DFT results

With TASK, we obtain for gallium vacancy near the heterointerface of pseudomorphic Al0.5Ga0.5N grown on GaN(0001) (1.0 Å inside Al0.5Ga0.5N, measured from interface 2 with the N-polar (000-1) face of GaN, bonded to 4 N) (remark: one site in one model; a broken-symmetry spin state; the same calculation in HSE06 missed its lab check) an effective U for charge state 0 of 0.80 eV.

With hybrid DFT (HSE06), we obtain for H_i near the a-Al2O3/a-SiO2 interface (3.0 Å inside a-Al2O3 from interface 1, coordinated by 1 O (q = +1) or 2 Al (q = -1)) (remark: one site in one model; includes a wider rearrangement of the stack; the H stays a proton, with its electrons on the stack's own atoms; its depth differs with its charge; this method missed its lab check) an effective U for charge state 0 of -1.86 eV.

With TASK, we obtain for V_O near the interfaces of SiO2 on polar-terminated Al0.25Ga0.75N (amorphous SiO2 on Al0.25Ga0.75N(000-1) (N face), interface no. 2, 2.7 Å from the interface into the SiO2, site with 2 Si nearest neighbours) (remark: one site in one model; includes a wider rearrangement of the stack; not converged with the cell's size; the same calculation in HSE06 missed its lab check) an effective U for charge state +1 of -1.77 eV.

With DD-PBE0, we obtain for O_i in amorphous InGaZnO4 (at a site where it rests at charge 0 as a peroxide ion, with O bonded to Ga at 2.05 Å, and O bonded to In at 2.15 Å, In at 2.21 Å, In at 2.65 Å) (remark: a learned potential made the glass; not checked against measurements, and a related check on crystals missed; a single hole may be bound too weakly; one site in one model; includes a lasting rearrangement of the glass) a U_eff of -0.72 eV.

Calculations on V_Si near the SiO2/Si0.5Ge0.5(001) interface (Si0.5Ge0.5 strain-relaxed) (0.8 Å into the Si0.5Ge0.5 from interface 2, at a site bonded to 1 Ge + 2 O + 1 Si) with HISS (remark: one site in one model; the defect moves or rebonds away from this site; includes a wider rearrangement of the stack; the same calculation in HSE06 missed its lab check) yield an effective U for charge state 0 of 0.36 eV.

Calculations on H interstitial near the interfaces of ZrO2 on SiO2 on Si(001) (depth 0.7 Å in the amorphous SiO2, from interface 2 (the first interface between SiO2 and ZrO2), 1 O neighbours in charge state +1, 2 Zr in charge state -1) with TASK (remark: one site in one model; the H stays a proton, with its electrons on the stack's own atoms; its depth differs with its charge; the same calculation in HSE06 missed its lab check) yield an effective U for charge state 0 of -2.12 eV.

With hybrid DFT (HSE06), we obtain for O_i near the a-HfO2/a-In3GaZn2O8 interface (4.3 Å inside amorphous In3GaZn2O8 from interface 2, 1×In + 2×O bonding in charge state +2, 3×In + 1×Zn in charge state -2) (remark: one site in one model; not converged with the cell's size; its depth differs with its charge; this method missed its lab check) an effective U for charge state +1 of -0.79 eV.

Calculations on O_i near the a-HfO2/a-InGaZnO4 interface (depth 1.6 Å in a-InGaZnO4 from interface 1, coordination: 1 In + 1 O + 1 Zn (q = 0), 1 Hf + 1 In + 1 Zn (q = -2)) with TASK (remark: one site in one model; includes a wider rearrangement of the stack; not converged with the cell's size; the same calculation in HSE06 missed its lab check) yield an effective U for charge state -1 of -0.78 eV.

Calculations on nitrogen vacancy (V_N) in the vicinity of the Si3N4/GaN(1-100) interface (at a depth of 2.5 Å in amorphous Si3N4 from interface 2, 3-fold coordinated by Si) with HISS (remark: one site in one model; the same calculation in HSE06 missed its lab check) yield an effective U for charge state +1 of 2.45 eV and an effective U for charge state 0 of 0.69 eV.

Calculations on O vacancy near the amorphous La2O3/amorphous SiO2 interface (at a depth of 6.0 Å in amorphous SiO2 from interface 1, 2-fold coordinated by Si) with TASK (remark: one site in one model; the same calculation in HSE06 missed its lab check) yield an effective U for charge state +1 of -0.20 eV, an effective U for charge state 0 of 6.31 eV and an effective U for charge state -1 of -1.92 eV.

Calculations on V_C near the interface in SiO2/4H-SiC model 3, with SiO2 on both polar faces (0.7 Å into 4H-SiC from interface 2 (C face, (000-1), 4H-SiC/SiO2), site bonded to 4 Si) with TASK (remark: one site in one model; the defect moves or rebonds away from this site; includes a wider rearrangement of the stack; the same calculation in HSE06 missed its lab check) yield an effective U for charge state 0 of 6.24 eV and an effective U for charge state -1 of -2.49 eV.

Calculations on V_Si near the SiO2/Si(001) interface, model 3 (2.1 Å into Si from interface 1, 4-fold Si-coordinated site) with hybrid DFT (HSE06) (remark: one site in one model; the defect moves or rebonds away from this site; includes a wider rearrangement of the stack; its rebonding leaves an atom further out short of a bond; this method missed its lab check) yield an effective U for charge state +1 of 0.56 eV, an effective U for charge state 0 of 0.27 eV and an effective U for charge state -1 of 0.71 eV.

With TASK, we obtain for interstitial O near the interface of amorphous HfO2 on monolayer WS2 (0.1 Å into the monolayer WS2 from interface 1, bonded to 1 S at charge 0, bonded to 1 H + 1 Hf at charge -2) (remark: one site in one model; the defect moves or rebonds away from this site; the same calculation in HSE06 missed its lab check) an effective U for charge state -1 of -1.62 eV.

With DFT (r2SCAN), we obtain for C_i near the a-HfO2/a-InGaZn4O7 interface (1.1 Å into the amorphous InGaZn4O7 from interface 2, bonded to 3 O at charge +4, bonded to 1 In + 2 O at charge 0) (remark: one site in one model; not converged with the cell's size; an unsure charge correction; its depth differs with its charge; the same calculation in HSE06 missed its lab check) an effective U for charge state +3 of -2.12 eV.

With HSE06 (relaxed in HSE06), we obtain for N on O's site in amorphous In-Ga-Zn oxide (In:Ga:Zn = 1:2:1) (at an O site originally bonded to Ga at 1.82 Å, Ga at 1.87 Å, In at 2.08 Å) (remark: a learned potential made the glass; not checked against measurements, and a related check on crystals missed; one site in one model; includes a lasting rearrangement of the glass) a U_eff of 0.64 eV.

With hybrid DFT (HSE06), we obtain for interstitial H near the interface of HfO2 on GaAs(110) (6.2 Å into the GaAs from interface 2, the lower (110) face of GaAs against HfO2, bonded to 1 As + 1 Ga at charge +1, bonded to 1 Ga at charge -1) (remark: one site in one model; its depth differs with its charge; this method missed its lab check) an effective U for charge state 0 of -0.92 eV.

Calculations on gallium vacancy near the heterointerface of pseudomorphic Al0.25Ga0.75N grown on GaN(0001) (4.2 Å deep on the Al0.25Ga0.75N side of interface 1 with Ga-polar (0001) GaN, 4 N neighbours) with hybrid DFT (HSE06) (remark: one site in one model; a broken-symmetry spin state; this method missed its lab check) yield an effective U for charge state 0 of 0.71 eV.

Calculations on self-trapped holes (a peroxide at charge +2) in amorphous In-Ga-Zn oxide (In:Ga:Zn = 2:3:1) (on atoms within a few Å of an O site at the top of the valence band, originally bonded to Ga at 1.90 Å, Zn at 1.96 Å, In at 2.09 Å) with DD-PBE0 (remark: a learned potential made the glass; not checked against measurements, and a related check on crystals missed; a single hole may be bound too weakly; one site in one model) yield a U_eff of -0.99 eV.

Calculations on an O vacancy near the interface of orthorhombic HfO2(100) on amorphous SiO2 (0.3 Å into the orthorhombic HfO2 layer from interface 2, coordinated by 2 Hf plus 1 Si) with hybrid DFT (HSE06) (remark: one site in one model; this method missed its lab check) yield an effective U for charge state -1 of 0.34 eV.

Calculations on a Ga vacancy near the interface of Si3N4 on the polar faces of Al0.25Ga0.75N (depth 0.7 Å into Al0.25Ga0.75N from interface 1 (metal-face Al0.25Ga0.75N(0001)/Si3N4 interface), bonded to 4 N) with hybrid DFT (HSE06) (remark: one site in one model; this method missed its lab check) yield an effective U for charge state -1 of 0.61 eV and an effective U for charge state -2 of 0.55 eV.

Calculations on H interstitial near the Si(001) interface with HfO2 (0.1 Å into the amorphous HfO2 from interface 2, the lower (001) face of Si against HfO2, bonded to 1 O at charge +1, bonded to 1 H at charge -1) with HISS (remark: one site in one model; its rebonding leaves an atom further out short of a bond; the defect moves or rebonds away from this site; its depth differs with its charge; the same calculation in HSE06 missed its lab check) yield an effective U for charge state 0 of -0.91 eV.

Calculations on an O vacancy near the interface of orthorhombic HfO2(100) on amorphous Al2O3 (0.8 Å into the orthorhombic HfO2 layer from interface 1, coordinated by 1 Al plus 2 Hf) with hybrid DFT (HSE06) (remark: one site in one model; this method missed its lab check) yield an effective U for charge state +1 of 0.13 eV, an effective U for charge state 0 of 0.86 eV and an effective U for charge state -1 of 0.07 eV.

With DFT (r2SCAN), we obtain for near-interface O interstitial in the m-ZrO2(001)/a-SiO2 stack (3.6 Å into the monoclinic ZrO2 from interface 1, bonded to 1 O + 3 Zr at charge +2, bonded to 3 Zr at charge -2) (remark: one site in one model; includes a wider rearrangement of the stack; the defect moves or rebonds away from this site; its depth differs with its charge; the same calculation in HSE06 missed its lab check) an effective U for charge state -1 of -1.65 eV.

With DFT (r2SCAN), we obtain for O_i near the a-Al2O3/a-InGaZnO4 interface (4.1 Å into the amorphous InGaZnO4 from interface 2, bonded to 1 Ga + 1 O + 1 Zn at charge 0, bonded to 1 Al + 2 In + 1 Zn at charge -2) (remark: one site in one model; includes a wider rearrangement of the stack; not converged with the cell's size; its depth differs with its charge; the same calculation in HSE06 missed its lab check) an effective U for charge state -1 of -0.35 eV.

Calculations on an O vacancy near the interface of orthorhombic Hf0.5Zr0.5O2(100) on amorphous Al2O3 (z = 0.7 Å into a-Al2O3 (z = 0 at interface 1), bonding neighbors: 2 Al, 1 Hf) with hybrid DFT (HSE06) (remark: one site in one model; a lower structure may be missing; this method missed its lab check) yield an effective U for charge state +1 of 0.34 eV.

Calculations on the hydrogen interstitial (H_i) in the vicinity of the interface between HfO2/SiO2 and Si0.75Ge0.25(001) coherently strained to silicon (0.0 Å into the Si0.75Ge0.25 from interface 1, the upper (001) face of Si0.75Ge0.25 against SiO2, bonded to 1 Ge + 1 Si at charge +1, bonded to 1 Si at charge -1) with hybrid DFT (HSE06) (remark: one site in one model; this method missed its lab check) yield an effective U for charge state 0 of 0.20 eV.

With DFT (r2SCAN), we obtain for N-on-O substitutional defect near the amorphous Al2O3/amorphous InGaZn4O7 heterointerface (z = 0.0 Å into a-Al2O3 (z = 0 at interface 1), bonding neighbors: 2 Al, 2 Zn) (remark: one site in one model; a lower electronic state wasn't relaxed; includes a wider rearrangement of the stack; not converged with the cell's size; the same calculation in HSE06 missed its lab check) an effective U for charge state +2 of 0.92 eV.

Calculations on interstitial O near the interface of HfO2/SiO2 on Si(001) (0.9 Å into the amorphous HfO2 from interface 2, the first interface of SiO2 with HfO2, bonded to 1 Hf + 1 O + 1 Si at charge 0, bonded to 1 Hf + 2 Si at charge -2) with DFT (r2SCAN) (remark: one site in one model; includes a wider rearrangement of the stack; the defect moves or rebonds away from this site; not converged with the cell's size; its depth differs with its charge; the same calculation in HSE06 missed its lab check) yield an effective U for charge state -1 of -1.08 eV.

With TASK, we obtain for the N_O defect near the Al2O3-on-Al0.25Ga0.75N(0001) interface (amorphous Al2O3 side of interface 1, 1.0 Å in, Al0.25Ga0.75N Ga face (0001), bonded to 2 Al + 1 Ga) (remark: one site in one model; a nearby site is lower; a lower state of another sort isn't counted; includes a wider rearrangement of the stack; not converged with the cell's size; the same calculation in HSE06 missed its lab check) an effective U for charge state +3 of 0.93 eV and an effective U for charge state +2 of 0.50 eV.

With hybrid DFT (HSE06), we obtain for an O vacancy near the interface of SiO2 on Ge(001) (2.8 Å into the amorphous SiO2 from interface 2, at a site bonded to 2 Si) (remark: one site in one model; not converged with the cell's size; this method missed its lab check) an effective U for charge state +1 of -1.52 eV.

With HISS, we obtain for interstitial-type O defect near the interface of an orthorhombic Hf0.5Zr0.5O2(100) layer on non-crystalline SiO2 (0.8 Å into amorphous SiO2 from interface 2, bonded to 1 O + 1 Si at charge +2 and to 1 Hf + 2 Si at charge -2) (remark: one site in one model; not converged with the cell's size; the same calculation in HSE06 missed its lab check) an effective U for charge state -1 of -1.20 eV.

With HISS, we obtain for O vacancy near the amorphous HfO2/amorphous In2O3 interface (at a depth of 3.7 Å in amorphous In2O3 from interface 1, 3-fold coordinated by In) (remark: one site in one model; a lower structure may be missing; the same calculation in HSE06 missed its lab check) an effective U for charge state +1 of -0.72 eV.